Computed values

GaAlPAs (Pmm2), -3% biaxial strain in the (001) plane, other dimensions held
functional: LMBJ
theoretical band gap: 1.7 eV

MnGe4S5 (I4), spins ferromagnetic
functional: PBEsol
net magnetic moment μ: 0.5 μB/atom